First-principles data

crystal, space group, functional, mean atomic volume [Å3/atom]
Ca2P2S6, "P21/c, no. 14", r²SCAN+rVV10, 22
ScMn2, Cmcm, DFT-r2SCAN, 17